formula & space group & system & method & remark & result \\
\hline
substitutional nickel impurity on a host site 0.7 Å below the stepped (321) face of molybdenum & - & - & RPBE on rescaled rev-vdW-DF2 geometries & the same calculation in rev-vdW-DF2 missed its lab check on pure metals & substitution energy E$_{sub}$ (Ni from FM bulk Ni, Mo to bulk Mo) 0.02 eV; segregation energy E$_{seg}$ with respect to the same type of site at a depth of 4.0 Å (negative if this site is favoured) -0.79 eV \\
monoclinic HfO$_2$ & P2$_1$/c, No. 14 & Au$_\text{i}$ center, charge 0, spin 1/2, about C1 symmetry, nucleus: Hf with 7 O at 2.03 to 2.29 Å, 4.39 Å from the atom with the most spin & DD-PBE0 on HSE06 geometries & hardly checked against measurements for such a metal; this charge is never the stable one; the isotropic part lacks core polarization & Hf-177 isotropic HFCC 29.2 MHz; ¹⁷⁷Hf anisotropic hyperfine parameter b (A∥ = a + 2b) 1.53 MHz \\
single N-for-O substitution in an amorphous oxide with cation composition In:Ga:Zn = 1:1:4 & - & O site with d(O–Ga) = 1.82 Å and d(O–Zn) = 1.90, 1.94 Å in the defect-free cell & HISS & a learned potential made the glass; not checked against measurements, and a related check on crystals missed; one site in one model & (+1/−1) thermodynamic transition level below the conduction band edge 1.02 eV; (+1/−1) thermodynamic transition level above the valence band edge 2.25 eV \\
clean Ru(0001) & - & reaction [C4H9S]* + Ru(C6H6)(chd) → [C4H9S]Ru(C6H6)* + chd (Ru(C6H6)(chd) = (benzene)(1,3-cyclohexadiene)ruthenium) at a full inhibitor layer of butanethiol (bound by BuSH → C4H9S* + ½ H2; 5.7 per nm²), surface cell area 1.57 nm² & r2SCAN+rVV10 & not checked against measurements; from a constrained structure, not a true saddle & E$_{TS}$ relative to the separated reactants 6.46 eV; activation energy E$_a$ referenced to the adsorbed state 7.01 eV \\
gaseous SnH(OMe)2 & - & name: hydridodimethoxotin & B2GP-PLYP-D3(BJ)//ωB97X-D3(BJ) & not checked against measurements & ionisation energy (vertical) 8.21 eV; adiabatic ionization energy 7.28 eV; VEA 1.78 eV; EA (adiabatic) 2.54 eV; vertical detachment energy of the anion 3.19 eV \\
(2×2) phase of fcc-site O on Ir(111) at 1/4 ML coverage & - & Cl atom (in Cl4Ta; bonded to Ta, and to Ir of the surface; Cl-Ta 2.56 Å, Cl-surface Ir 2.40 Å; one of 2 alike) of reacted TaCl5 (split into Cl4Ta (on Ir and O) and Cl (on Ir)), surface concentration Γ = 0.98 nm⁻² & PBEsol ΔSCF on r2SCAN+rVV10 geometries & its lab check passed, but had no case like this; other products may be lower & E$_B$(Cl 2p3/2) (E$_F$ = 0, calibrated to one experimental line) 198.17 eV \\
NHNH adsorbed on the W(110) surface & - & - & detailed balance with unit sticking on RPBE//rev-vdW-DF2 & the same calculation in rev-vdW-DF2 missed its lab check on binding energies & common logarithm of the desorption rate coefficient k$_{des}$ in s⁻¹ at 200 °C -13.2; common logarithm of the desorption rate coefficient k$_{des}$ in s⁻¹ at 300 °C -7.9; common logarithm of the desorption rate coefficient k$_{des}$ in s⁻¹ at 400 °C -4.2 \\
alpha-Al$_2$O$_3$ & - & C$_\text{O}$–C$_\text{O}$ pair, charge +2, C1 symmetry, local vibrational mode: the only one, mainly a stretch of C-C & RPBE at r2SCAN's lattice & its lab check passed, but had no case like this & ω$_{harm}$ 1795 cm-1 \\
amorphous AlF3 & - & 1.39 nm² cell & HSE06-D3(BJ)//r2SCAN+rVV10 & one site of one small amorphous model & vacuum-referenced valence-band maximum (VBM) of the slab -10.57 eV; vacuum-aligned CBM energy of the slab -2.63 eV \\
neutral Kr atom interacting with a neutral Ir atom in vacuum & - & lowest-lying state found, central collision (b = 0), energy in the centre-of-mass frame & scalar-relativistic r2SCAN & not checked against measurements & r$_{min}$ at 300 eV 0.941 Å; r$_{min}$ at 1000 eV 0.696 Å; r$_{min}$ at 3000 eV 0.512 Å \\
*TaCl$_3$ → *TaCl$_2$ + *Cl on TaSi$_2$(10$\bar{1}$2) (Si-terminated) & - & - & optB88-vdW//rev-vdW-DF2 & this method puts whole depositions too far uphill; the surface itself rearranges & energy of reaction with all species adsorbed separately 0.02 eV \\
CuAl & C2/m & randomly placed Cu atoms on Al sites, 3.0 per 100 lattice sites, or 6% of the Al sites, atoms at rest, averaged over directions & r2SCAN + Kubo-Greenwood on PBEsol geometries & not checked against measurements; may be somewhat high, as the method gives the perfect crystal a resistivity too & ρ$_{res}$ 6.7 micro-ohm cm; ratio of residual resistivity ρ$_0$ to defect content 2.2 μΩ cm per % of sites \\
NH$_2$/NH-terminated amorphous Si$_3$N$_4$ (4.3 NH$_2$/nm², 4.3 NH/nm²) & - & reaction N-H* + Ru(tmm)(CO)3 → N-Ru(CO)3(tmm·H)* (Ru(tmm)(CO)3 = tricarbonyl(trimethylenemethane)ruthenium) at a full inhibitor layer of HCOOH (bound by HCOOH + NH2* → CHO2* + NH3; 4.3 per nm²), less one molecule per cell,, 10 Pa gas pressure, 1.16 nm² cell & transition-state theory on HSE06-D3(BJ)//r2SCAN+rVV10 & not checked against measurements; from a constrained structure, not a true saddle; its edge-sharing tetrahedra may be unusually reactive; one patch of a glass that a learned potential made; the product can fall back, so it assumes a further step that takes 1 s; the slab has a lower form; the true top may be higher; with estimated vibrations & log10(net TOF / s⁻¹) at 150 °C, without competing reactions -12.9; log10(net TOF / s⁻¹) at 250 °C, without competing reactions -13.0; log10(net TOF / s⁻¹) at 350 °C, without competing reactions -13.1 \\
8-formula-unit perovskite CaTiO$_3$ cell containing 1 Mg in place of Ti and 1 vacant O site & - & minimum-energy configuration among those sampled, fully optimized, P1 symmetry, a ≤ b ≤ c in pseudocubic notation, monodomain, clamped-cell response at 0 K & r2SCAN+rVV10 with PBEsol's Born charges and ε∞ & this method missed its lab check; seems to include a switch that may be irreversible; the cell is polar, so this may be a frozen ferroelectric's response; r2SCAN+rVV10 overestimates undoped CaTiO3's permittivity & ΔD/(ε$_0$ ΔE) along c between E = ±1 MV/cm 115; induced polarization P$_{ind}$ at E = 1 MV/cm (along c, stiffer polarity) 7.03 μC/cm²; stored energy density at 1 MV/cm along c (stiffer field polarity) 3.19 J/cm³; induced polarization at 1 MV/cm in the softer direction along the c axis 13.22 μC/cm²; c-axis energy storage density (ESD) at 1 MV/cm for the softer polarity 5.68 J/cm³ \\
gaseous ZrCl(OEt) & - & name: chloro(ethoxo)zirconium & r2SCAN-D4//ωB97X-D3(BJ) & not checked against measurements; a ground state's spin is unsure; not a one-electron transition, so may not be a spectrum's first strong band & ionisation energy (vertical) 6.75 eV \\
HF-assisted oxidation by H$_2$O$_2$ in water of the Ge-Si bond in a GeH$_2$(SiH$_3$)-SiH$_3$ cluster representing SiGe & - & microsolvated by 3 additional waters, 1 M etchant with its components preassociated, oxidation in a single step & ωB97M-V/C-PCM//B3LYP-D4 & this method missed its lab check; ωB97M-V's barriers for Ge and SiGe are far above those from measured etch rates & largest free energy barrier at 25 °C measured from the reactants or any preceding minimum 127.5 kJ/mol; log10 of the pseudo-first-order Eyring rate constant per bond in s⁻¹ at 25 °C and 1 mol/L preassociated etchant -9.5 \\
second transition state in the aqueous cleavage of the Si-N bond of SiCl(OH)2-NHSiH3 (a cluster model of nitride with leftover Cl) by H3PO4 & - & 3 further explicit waters, etchant at 1 mol/L, associative path; at this point: 2 H transfers & ωB97M-V/SMD//B3LYP-D4 & - & Wiberg bond order between the central Si and the leaving N 0.66; IAO-derived charge of the silicon center 1.76 e; IAO atomic charge on the departing N atom -1.08 e \\
Ga-substituted wurtzite ZnO (cation-site fraction 8.33%) with compensating cation vacancies (cation-site fraction 4.17%) & - & 0 GPa, Zn$_{42}$Ga$_4$O$_{48}$ quasirandom supercell, single configuration & r²SCAN & not checked against measurements & a-axis lattice constant 3.236 Å; lattice constant c 5.190 Å \\
wurtzite GaN & - & P$_\text{Ga}$ center, charge +2, C3v symmetry, local vibrational mode: the 3rd highest of 5, mainly a stretch of N-P & HSE06 at r2SCAN's lattice & may lie within the host's longitudinal optical band & ω$_{harm}$ 798 cm-1 \\
ZnInGaO4 & R3m & Cr on Zn's site & DD-RSH-CAM & a further charge may be stable; this method missed its lab check & q$_{min}$ (lowest stable charge state) 0.00 e \\
4H-CSi & P6$_3$mc, No. 186 & La$_\text{Si}$ center, Wyckoff 2a site, 4-fold coordinated by C, mean neighbour distance 1.88 Å & r2SCAN with HSE06 band edges & such peaks were too low in GaN; this method missed its lab check on levels & vertical emission energy for radiative electron capture by the 0 state 1.42 eV \\
gas-phase reaction Pd(MeCp)(allyl) → Pd(MeCp) + allyl & - & - & a collision-limit estimate on PBE0-D3(BJ) & not checked against measurements & log10 of an upper bound on the high-pressure rate constant in s⁻¹ at 200 °C -11.7; log10 of an upper bound on the high-pressure rate constant in s⁻¹ at 300 °C -6.1; log10 of an upper bound on the high-pressure rate constant in s⁻¹ at 400 °C -2.2 \\
ferroelectric t-BaTiO$_3$(001) (P4mm) between (001)-oriented aluminum plates with no voltage across them & - & 17 cation planes thick, ending in TiO2, fcc Al strained to fit the film, abrupt single-domain model, planes counted from the interface that the polarization points away from & r2SCAN+rVV10 & not checked against measurements & out-of-plane polar displacement of cations relative to anions in cation layer 7 0.14 Å; out-of-plane polar displacement of cations relative to anions in cation layer 8 0.11 Å; out-of-plane polar displacement of cations relative to anions in cation layer 9 0.13 Å; out-of-plane polar displacement of cations relative to anions in cation layer 10 0.10 Å; out-of-plane polar displacement of cations relative to anions in cation layer 11 0.11 Å; out-of-plane polar displacement of cations relative to anions in cation layer 12 0.08 Å \\
gas-phase reaction GaPhCl2 → GaCl2 + Ph & - & - & CCSD(T)//PBE0-D3(BJ) & not checked against measurements & bond strength as the dissociation enthalpy at T = 298 K 367.3 kJ/mol \\